{"compound": "GaN(0001) with an overlayer of Al2SiO5", "system": "N atom (bonded to 1 Ge at 1.80 Å and 3 Ga at 2.00 to 2.08 Å; bonded to the added Ge; 1.5 Å into the GaN from the interface at the Ga face (0001) of GaN) at a Ga dangling bond (backed by three N) with Ge in place of the Ga (charge +2; 1.3 Å into the GaN from the interface at the Ga face (0001) of GaN) in a stack", "method": "PBEsol ΔSCF on HSE06 geometries", "remark": "atoms' shifts narrowly missed their lab check; one small model of the interface", "N 1s CLS vs. the same atom with the defect absent [eV]": 1.73, "initial-state term of ΔEB(N 1s) relative to the same atom in the defect-free model [eV]": 1.90, "ΔEB^final(N 1s), screening term only, vs. the same atom without the defect [eV]": -0.17}
{"compound": "Ta(NtBu)(NEt2)3 adsorbed on bare hexagonal La2O3(0001)", "system": "molecular adsorption, coverage 0.62 nm⁻²", "method": "r2SCAN+rVV10", "E_def,surf [eV]": 0.86, "adsorbate deformation energy [eV]": 2.54, "interaction energy of the strained adsorbate and surface in the distortion/interaction analysis [eV]": -5.26, "non-local van der Waals contribution to the adsorption energy [eV]": -1.42}